{"compound": "zinc-blende GaP", "space_group": "F-43m", "system": "Zr on Ga's site, net spin 0 μB at charge +1 and 1 μB at charge 0", "method": "hybrid DFT (HSE06)", "remark": "such values missed their lab check", "reorganisation energy λ for q = +1, starting at the q = 0 equilibrium geometry [eV]": 0.10, "Huang–Rhys factor S for relaxation in charge state +1 from the geometry of charge state 0": 4.0, "effective mode energy in charge state +1, one-dimensional +1/0 configuration coordinate [meV]": 23, "reorganisation energy λ for q = 0, starting at the q = +1 equilibrium geometry [eV]": 0.10, "Huang–Rhys factor S for relaxation in charge state 0 from the geometry of charge state +1": 3.9, "effective mode energy in charge state 0, one-dimensional +1/0 configuration coordinate [meV]": 23}
{"compound": "m-ZrO2", "system": "interstitial N atom, μ_tot(q = +3) = 0 μB, μ_tot(q = +2) = 1 μB", "method": "hybrid DFT (HSE06)", "remark": "such values missed their lab check", "reorganisation energy λ for q = +3, starting at the q = +2 equilibrium geometry [eV]": 1.27, "Huang–Rhys factor S for relaxation in charge state +3 from the geometry of charge state +2": 25, "effective mode energy in charge state +3, one-dimensional +3/+2 configuration coordinate [meV]": 47, "reorganisation energy λ for q = +2, starting at the q = +3 equilibrium geometry [eV]": 1.37, "Huang–Rhys factor S for relaxation in charge state +2 from the geometry of charge state +3": 27, "effective mode energy in charge state +2, one-dimensional +3/+2 configuration coordinate [meV]": 45}
{"compound": "4H-SiC", "system": "Ge–vacancy defect pair (Ge_Si–V_Si), hh configuration (hexagonal Si site + hexagonal Si site), total magnetic moment 2 μB for q = 0 and 3 μB for q = -1, metastable configuration for q = 0", "method": "hybrid DFT (HSE06)", "remark": "the same atoms are lower as another defect; may be a broken-symmetry spin state; the pair isn't bound at some charges; such values missed their lab check", "reorganisation energy λ for q = 0, starting at the q = -1 equilibrium geometry [eV]": 0.24, "Huang–Rhys factor S for relaxation in charge state 0 from the geometry of charge state -1": 3.6, "effective mode energy in charge state 0, one-dimensional 0/-1 configuration coordinate [meV]": 52, "reorganisation energy λ for q = -1, starting at the q = 0 equilibrium geometry [eV]": 0.24, "Huang–Rhys factor S for relaxation in charge state -1 from the geometry of charge state 0": 3.6, "effective mode energy in charge state -1, one-dimensional 0/-1 configuration coordinate [meV]": 52}
{"compound": "bixbyite In2O3", "space_group": "Ia-3", "system": "F–vacancy defect pair (F_O–V_In), indium site having 6 oxygen neighbours, mean distance 2.19 Å, excess of spin-up over spin-down worth 1 μB at charge -1 and 0 μB at charge -2", "method": "DD-r2SCAN", "remark": "one charge is never the lowest (negative U); such values missed their lab check", "reorganisation energy λ for q = -1, starting at the q = -2 equilibrium geometry [eV]": 1.15, "Huang–Rhys factor S for relaxation in charge state -1 from the geometry of charge state -2": 38, "effective mode energy in charge state -1, one-dimensional -1/-2 configuration coordinate [meV]": 26, "reorganisation energy λ for q = -2, starting at the q = -1 equilibrium geometry [eV]": 1.27, "Huang–Rhys factor S for relaxation in charge state -2 from the geometry of charge state -1": 38, "effective mode energy in charge state -2, one-dimensional -1/-2 configuration coordinate [meV]": 30}
{"compound": "monoclinic HfO2", "space_group": "P21/c", "system": "Ba on Hf's site next to Ta on Hf's site, net spin 1 μB at charge -2 and 2 μB at charge -3", "method": "hybrid DFT (HSE06)", "remark": "the spin is unsure; the pair isn't bound at some charges; such values missed their lab check", "reorganisation energy λ for q = -2, starting at the q = -3 equilibrium geometry [eV]": 0.82, "Huang–Rhys factor S for relaxation in charge state -2 from the geometry of charge state -3": 18, "effective mode energy in charge state -2, one-dimensional -2/-3 configuration coordinate [meV]": 37, "effective mode energy in charge state -3, one-dimensional -2/-3 configuration coordinate [meV]": 35}
{"compound": "rutile GeO2", "space_group": "P42/mnm", "system": "Au-on-Ge substitution, μ_tot(q = +1) = 0 μB, μ_tot(q = 0) = 1 μB, q = 0 in a metastable atomic configuration", "method": "hybrid DFT (HSE06)", "remark": "such values missed their lab check", "reorganisation energy λ for q = +1, starting at the q = 0 equilibrium geometry [eV]": 1.14, "Huang–Rhys factor S for relaxation in charge state +1 from the geometry of charge state 0": 16, "effective mode energy in charge state +1, one-dimensional +1/0 configuration coordinate [meV]": 64, "reorganisation energy λ for q = 0, starting at the q = +1 equilibrium geometry [eV]": 1.11, "Huang–Rhys factor S for relaxation in charge state 0 from the geometry of charge state +1": 17, "effective mode energy in charge state 0, one-dimensional +1/0 configuration coordinate [meV]": 59}
{"compound": "beta-Si3N4", "system": "C–C defect pair (C_Si–C_Si), μ_tot(q = -1) = 1 μB, μ_tot(q = -2) = 0 μB, q = -1 in a metastable atomic configuration", "method": "DFT (r2SCAN)", "remark": "one charge is never the lowest (negative U); from an extrapolated curve; such values missed their lab check", "reorganisation energy λ for q = -1, starting at the q = -2 equilibrium geometry [eV]": 0.35, "Huang–Rhys factor S for relaxation in charge state -1 from the geometry of charge state -2": 4.4}
{"compound": "beta-Ga2O3", "space_group": "C2/m", "system": "interstitial H next to interstitial O, net spin 1 μB at charge +2 and 0 μB at charge +1", "method": "DD-r2SCAN", "remark": "the pair isn't bound at some charges; such values missed their lab check", "reorganisation energy λ for q = +2, starting at the q = +1 equilibrium geometry [eV]": 1.57, "Huang–Rhys factor S for relaxation in charge state +2 from the geometry of charge state +1": 45, "effective mode energy in charge state +2, one-dimensional +2/+1 configuration coordinate [meV]": 31, "reorganisation energy λ for q = +1, starting at the q = +2 equilibrium geometry [eV]": 1.85, "Huang–Rhys factor S for relaxation in charge state +1 from the geometry of charge state +2": 42, "effective mode energy in charge state +1, one-dimensional +2/+1 configuration coordinate [meV]": 41}